Ga₂Zn₂ScLa (P3̄m1) / r2SCAN meta-GGA / mean interband ε2 from 800 to 2500 nm: 24
Sr3Ni2In3 (Cmcm) / r2SCAN meta-GGA / nearest neighbours (Ni–In): 2.62 Å / nearest neighbours (Sr–In): 3.25 Å / nearest neighbours (Sr–Ni): 3.30 Å
CuLiK₂Cl₆ (P2₁/c) / r2SCAN+rVV10 / field gradient Vzz (K): 1.01 ×10²¹ V/m² / field gradient's asymmetry (K): 0.62 / quadrupole coupling size (K): 1.47 MHz / highest NQR line (K): 0.780 MHz / field gradient Vzz (Li): -0.30 ×10²¹ V/m² / field gradient's asymmetry (Li): 0.15
Ag₂SrBaO₄ (I4/mmm) / r2SCAN meta-GGA / states at the Fermi level per eV per atom of its element (Ag 4d): 0.21 / states at the Fermi level per eV per atom of its element (Ba 5d): 0.006 / states at the Fermi level per eV per atom of its element (Sr 4d): 0.007 / states at the Fermi level per eV per atom of its element (O 2p): 0.15
ScPd6Cu5 (Cmmm) / r2SCAN meta-GGA / colour CIELAB (L*): 81 / colour CIELAB (a*): 0.00 / colour CIELAB (b*): 2 / colour CIELAB (C*): 2
PbPd₂Dy₂ (P4/mbm) / r2SCAN meta-GGA / unscreened plasma energy of free electrons: 4.35 eV / least unscreened plasma energy over polarisations: 3.66 eV / lowest plasmon: 11.42 eV / sunlight absorbed by an opaque piece: 41 % / daylight through a 10 nm film: 26 % / width of hyperbolic range: 0.00 eV
La6Ir3As (P21/m) / r2SCAN meta-GGA / states at Fermi level with spin-orbit coupling: 0.56 per eV per atom
ZnRuSc (Imma) / r2SCAN meta-GGA / interband ε2 (0.5 eV): 61 / interband ε2 (0.75 eV): 42 / interband ε2 (1 eV): 34 / interband ε2 (1.25 eV): 33 / interband ε2 (1.5 eV): 32 / interband ε2 (2 eV): 21